Calculated properties

triclinic Sn₂GeSi₉ (No. 1), P_Sn center (next to 2 Ge and 2 Si), 1-in-4 replacement / r2SCAN / a 3.936 Å / lattice parameter b 6.913 Å / c 10.38 Å / doped-site bond distance d_avg, averaged over the 4 nearest neighbours 2.396 Å / change in cell volume per atom -2.912 %
spinel GeCu2O4 (I41/amd), Co substituting for Cu, 1 in 8 / r2SCAN (remark: not the ground state) / a 5.605 Å / c 9.426 Å / doped-site bond distance d_avg, averaged over the 4 nearest neighbours 2.005 Å / change in cell volume per atom -1.853 %
trigonal Zr₄Sn₈S₁₁ClSe₁₂ (No. 156) / r²SCAN+D3(BJ) / a 7.509 Å / c 18.26 Å
SrGeV2O8 (C2/m) / HSE06 / a 8.505 Å / lattice parameter b 5.505 Å / c 7.165 Å / density ρ 3.865 g/cc / mean NN distance 1.778 Å / lattice angle β of the conventional cell 91.89 °
monoclinic V₃Mo₈ (No. 12) / r2SCAN / a 9.824 Å / lattice parameter b 3.105 Å / c 11.16 Å
tetragonal platinum(II) sulfide (No. 84), Ca_Pt center (site 3 of 3), x_Ca = 6.25% / HSE06 / a 6.485 Å / c 6.683 Å / doped-site bond distance d_avg, averaged over the 4 nearest neighbours 2.643 Å / change in cell volume per atom 2.978 %
Ga2AlP3 (P3m1), Zn substituting for Al (site 1 of 2), 1 in 8 / PBEsol / a 3.846 Å / c 18.89 Å / doped-site bond distance d_avg, averaged over the 4 nearest neighbours 2.346 Å / change in cell volume per atom -0.224 %
rhombohedral CaCu₃Se₃ (No. 148), Mg_Ca center, 1-in-4 replacement / r2SCAN / a 6.869 Å / c 20.40 Å / doped-site bond distance d_avg, averaged over the 6 nearest neighbours 2.804 Å / change in cell volume per atom -1.960 %
monoclinic YSc₂In₃N₆ (No. 8) / r2SCAN / a 17.07 Å / lattice parameter b 3.299 Å / c 5.686 Å
monoclinic Bi₃SbS₃Te₃ (No. 8), P_S center (next to 3 Bi), 1-in-9 replacement / rVV10 / a 7.329 Å / lattice parameter b 4.232 Å / c 19.82 Å / doped-site bond distance d_avg, averaged over the 3 nearest neighbours 2.781 Å / change in cell volume per atom -0.691 %
monoclinic KIBr₆ (No. 12) / HSE06 / a 8.876 Å / lattice parameter b 12.72 Å / c 6.698 Å
orthorhombic Zn₆SSe₅ (No. 25), As_Se center (site 2 of 3), 1-in-10 replacement / r2SCAN / a 3.946 Å / lattice parameter b 11.97 Å / c 5.625 Å / doped-site bond distance d_avg, averaged over the 4 nearest neighbours 2.403 Å / change in cell volume per atom -0.185 %
orthorhombic Ta₅Co (No. 65) / r2SCAN / a 4.606 Å / lattice parameter b 13.33 Å / c 3.258 Å / density ρ 15.99 g/cc / mean NN distance 2.711 Å / min. internuclear distance 2.673 Å
Ti2Pt2GeSi (R3m) / r2SCAN / a 4.176 Å / c 40.95 Å
rhombohedral Sr₂Au₆Zn₃ (No. 167) / r2SCAN / a 8.461 Å / c 21.78 Å
hexagonal Ca₂AuZn₂As₃ (No. 194), P_As center (3-fold site), 1-in-18 replacement / r2SCAN / a 4.276 Å / c 21.86 Å / doped-site bond distance d_avg, averaged over the 3 nearest neighbours 2.381 Å / change in cell volume per atom -0.662 %
tetragonal Y₄AgIn (No. 123), Pt_Ag center, 1-in-4 replacement / r2SCAN / a 3.573 Å / c 13.17 Å / doped-site bond distance d_avg, averaged over the 8 nearest neighbours 3.040 Å / change in cell volume per atom -0.672 %
monoclinic Y₆C₂N (No. 12) / r2SCAN / a 15.87 Å / lattice parameter b 3.586 Å / c 7.316 Å
hexagonal Cu₁₀Sn₃ (No. 176), Au_Cu center (site 1 of 4), 1-in-20 replacement / r2SCAN / a 7.324 Å / c 7.897 Å / doped-site bond distance d_avg, averaged over the 6 nearest neighbours 2.685 Å / change in cell volume per atom 1.847 %
Mg2SiO4 (Cmc21), B substituting for Si, 1 in 6 / r2SCAN / a 2.790 Å / lattice parameter b 9.503 Å / c 9.342 Å / doped-site bond distance d_avg, averaged over the 6 nearest neighbours 2.044 Å / change in cell volume per atom 2.046 %
Ag2CdGeTe4 (I-42m) / r2SCAN / a 6.366 Å / c 12.74 Å
monoclinic TlCl₂Br (No. 8) / HSE06+D3 / a 6.767 Å / lattice parameter b 11.61 Å / c 6.691 Å / density ρ 4.747 g/cc / mean NN distance 2.632 Å / lattice angle β of the conventional cell 109.0 °
C15 NbCo₂, La_Nb center, 1-in-8 replacement / r2SCAN / a 6.754 Å / doped-site bond distance d_avg, averaged over the 16 nearest neighbours 2.950 Å / change in cell volume per atom 3.626 %
tetragonal CoPd₃ (No. 139), Ni_Pd center (site 2 of 2), 1-in-24 replacement / r2SCAN / a 3.828 Å / c 7.716 Å / doped-site bond distance d_avg, averaged over the 12 nearest neighbours 2.674 Å / change in cell volume per atom -0.483 %